formula	symmetry	system	method	remark	result
Ti2CuAl4	R-3m	-	SevenNet-0 (machine-learned potential)	doubtful: it relaxed to a cell whose proportions differ from the given one's by over 8%	atomic volume 15.7 Å^3/atom
USbBi	P4/nmm	-	HSE06	-	calculated energy gap 0.00 eV
rhombohedral GeBi₂Se₂Te₂	R3̄m	-	HSE12s	-	calculated energy gap 0.00 eV
tetragonal ReMoO₆	P4/mmm	-	SevenNet-l3i5 (machine-learned potential)	without LO-TO splitting	ω_max(Γ) 798 cm^-1
tetragonal CH₄N₂Se	P4̄2₁m	(001)-plane biaxial strain: +3%	r2SCAN+D3(BJ)	-	calculated smallest valence-to-conduction band gap at the same k-point 3.957 eV
CaYLi2Sn2	P-3m1	-	PET-MAD-S 1.6 (machine-learned potential)	-	c44 28.59 GPa; ν_H 0.198; polycrystalline longitudinal sound velocity 4.379 km s⁻¹; isotropic aggregate V_S 2.687 km s⁻¹; elastic-constant Debye temperature T_D 304.6 K
monoclinic niobium(IV) telluride	-	(100)-plane biaxial strain: -1.5%	r2SCAN	-	density of states N(E) averaged over approximately E_F ± 0.2 eV 0.410 states/eV per atom
1T-HfTe2	P-3m1	-	optB88-vdW	-	density of states N(E) averaged over approximately E_F ± 0.2 eV 0.208 states/eV per atom; average electron speed at the Fermi level 3.629 10⁵ m/s
cubic Zr₄Fe₇Ge₆	Im3̄m	-	PBEsol	doubtful	formation energy per atom -0.55 eV atom⁻¹
tetragonal Zr₅Zn₂Al	I4/mmm	-	r2SCAN	-	atomic volume 19.7 Å^3/atom
orthorhombic MoRu₆Co	Cmm2	+1.6% strain along the [010] axis, no transverse cell relaxation	PBEsol	-	density of states N(E) averaged over approximately E_F ± 0.2 eV 0.994 states/eV per atom; strain energy per atom 6.245 meV atom⁻¹; uniaxial stress σ (positive in tension) 9.515 GPa
tetragonal Ti₂FePd₉	P4/mmm	[001], [100] shear strain component = +4.5%	PBEsol+DMFT	-	max. long-lived d moment (PM state) 3.044 μ_B; largest instantaneous d-shell magnetic moment 3.143 μ_B